Computed values

Sc5Ge3 (scandium germanide) (P63/mcm, hexagonal)
functional: GAM
density of states within about 0.4 eV of the Fermi level: 0.742 states/eV per atom

BaNiRuGe2 (barium nickel ruthenium germanide) (I-4m2, tetragonal), Fe atom occupying a Ru lattice site, 1 out of 5
functional: r²SCAN
density of states within about 0.4 eV of the Fermi level: 0.384 states/eV per atom

HfZr3Se6Te2 (P3m1, trigonal), Bi atom occupying a Se lattice site (site 2 of 6), 1 out of 18
functional: SCAN+rVV10
density of states within about 0.4 eV of the Fermi level: 0.248 states/eV per atom

SrLaSi3 (strontium lanthanum silicide) (Cmcm, orthorhombic), neutral Si interstitial, 30-atom host supercell
functional: GGA-PBEsol
density of states within about 0.4 eV of the Fermi level: 0.520 states/eV per atom

SnSi3 (tin silicide) (C2/m, monoclinic), Ga atom occupying a Sn lattice site, with 25% gallium
functional: r²SCAN
density of states within about 0.4 eV of the Fermi level: 0.088 states/eV per atom

Y-Ir-Rh compound Y2IrRh (P4/mmm, tetragonal), Fe atom occupying a Rh lattice site, 1 out of 8
functional: r²SCAN+rVV10
density of states within about 0.4 eV of the Fermi level: 0.438 states/eV per atom
spin polarisation near the Fermi level: -4.92 %
net spin moment of the cell: 3.199 μB
largest spin moment on one atom: 3.108 μB

Ca-Mg-Ag-In compound CaMgAg4In2 (C2/m, monoclinic)
functional: GGA-PBEsol
density of states within about 0.4 eV of the Fermi level: 0.336 states/eV per atom

Zr3TaSi2 (zirconium tantalum silicide) (Fmm2, orthorhombic), neutral vacant Ta site, 36-atom host supercell
functional: HSE12
density of states within about 0.4 eV of the Fermi level: 0.367 states/eV per atom

Ta3NbW2Ru2 (Pmm2)
functional: r²SCAN
remark: doubtful: the average over energy may be far from the value at the Fermi level itself, and can even change the other way
density of states within about 0.4 eV of the Fermi level: 0.485 states/eV per atom

Zr-Ag-Al compound Zr2AgAl2 (P4/mbm, tetragonal), neutral Ag-on-Al antisite defect, 40-atom host supercell
functional: v2-sregTM
density of states within about 0.4 eV of the Fermi level: 0.526 states/eV per atom

C14 Be2W (P63/mmc), neutral Be vacancy (site 2 of 2), 36-atom cell
functional: r²SCAN
density of states within about 0.4 eV of the Fermi level: 0.253 states/eV per atom

PdNiGe (palladium nickel germanide) (P4/nmm, tetragonal)
functional: r²SCAN+rVV10
density of states within about 0.4 eV of the Fermi level: 0.207 states/eV per atom

V15Ru (Pm-3m), neutral V vacancy (site 2 of 4), 32-atom cell
functional: HISS
density of states within about 0.4 eV of the Fermi level: 0.956 states/eV per atom

Ba2Au3AgGa4 (P-4m2)
functional: HSE
density of states within about 0.4 eV of the Fermi level: 0.464 states/eV per atom

LaCuGa3 (Fmm2)
functional: GGA-PBEsol
density of states within about 0.4 eV of the Fermi level: 0.324 states/eV per atom
shear modulus (Hill average): 50.56 GPa
Young's modulus (Hill average): 127.5 GPa
Poisson's ratio (Hill average): 0.260
longitudinal speed of sound in a polycrystal: 4.606 km/s
transverse speed of sound in a polycrystal: 2.622 km/s

Na4Zn2FeCuF12 (Cm)
functional: GGA-PBEsol
density of states within about 0.4 eV of the Fermi level: 0.240 states/eV per atom
largest spin moment on one atom: 3.856 μB

Ti5GaSi2 (titanium gallium silicide) (I4/mcm, tetragonal)
functional: r²SCAN+D3(BJ)-ATM
density of states within about 0.4 eV of the Fermi level: 1.041 states/eV per atom

FePd2O6 (iron palladium oxide), 2D form
functional: r²SCAN+rVV10
remark: doubtful: the cell's symmetry or starting geometry may have kept it from a lower structure
density of states within about 0.4 eV of the Fermi level: 0.321 states/eV per atom
spin polarisation near the Fermi level: 90.14 %

L12 AuCu3, Ag atom occupying an Au lattice site, 1 out of 8
functional: HSE
density of states within about 0.4 eV of the Fermi level: 0.229 states/eV per atom

ScZr2ZnN (scandium zirconium zinc nitride) (P4/mmm, tetragonal), neutral interstitial O, 30-atom host supercell
functional: GGA-PBEsol
density of states within about 0.4 eV of the Fermi level: 0.526 states/eV per atom

Y2MnIr4Si3 (yttrium manganese iridium silicide) (P-4m2, tetragonal), neutral vacant Y site, 30-atom host supercell
functional: HSE
remark: not the ground state
density of states within about 0.4 eV of the Fermi level: 0.333 states/eV per atom
spin polarisation near the Fermi level: 1.54 %
net spin moment of the cell: 12.56 μB
largest spin moment on one atom: 4.065 μB

Sc6P2S3O (P-1, triclinic), Se atom occupying a P lattice site, 1 out of 6
functional: LDA
density of states within about 0.4 eV of the Fermi level: 0.427 states/eV per atom

Sc-Zr-Ga compound Sc2ZrGa9 (P4/mmm, tetragonal)
functional: r²SCAN
density of states within about 0.4 eV of the Fermi level: 0.339 states/eV per atom

La2Sc3 (R-3m), Zr substituting for Sc (next to 3 La and 9 Sc), 1 in 21
functional: r²SCAN
density of states within about 0.4 eV of the Fermi level: 1.296 states/eV per atom

Zr2RhNiCu2In2 (P-4m2, tetragonal), neutral vacant Ni site, 32-atom host supercell
functional: OFR2
density of states within about 0.4 eV of the Fermi level: 0.582 states/eV per atom

Mo-Ru-Al compound MoRu6Al5 (Immm, orthorhombic)
functional: LDA
density of states within about 0.4 eV of the Fermi level: 0.552 states/eV per atom

BaMg2AuSi (barium magnesium gold silicide) (I4mm, tetragonal), Cd atom occupying an Au lattice site, 1 out of 5
functional: r²SCAN+SOC
density of states within about 0.4 eV of the Fermi level: 0.389 states/eV per atom

Rh-Ni-In-Sn compound RhNi5In3Sn3 (Pmm2, orthorhombic), neutral vacant Sn site (next to 3 In, 4 Ni and 2 Rh), 24-atom host supercell
functional: GGA-PBEsol
density of states within about 0.4 eV of the Fermi level: 0.527 states/eV per atom

Cu-Ga-Al compound Cu7GaAl4 (P-1, triclinic)
functional: GGA-PBEsol
density of states within about 0.4 eV of the Fermi level: 0.225 states/eV per atom

YAlGe (yttrium aluminum germanide) (I4/mmm, tetragonal)
functional: rev-vdW-DF2
density of states within about 0.4 eV of the Fermi level: 0.435 states/eV per atom

La2Pd4As3Te (P-4m2), neutral As vacancy (5-fold site), 30-atom cell
functional: r²SCAN+SOC
density of states within about 0.4 eV of the Fermi level: 0.474 states/eV per atom

Ti-Ru-Ir-Sn compound TiRuIrSn (I-4m2, tetragonal), Al atom occupying a Sn lattice site, 1 out of 8
functional: AM05
density of states within about 0.4 eV of the Fermi level: 0.401 states/eV per atom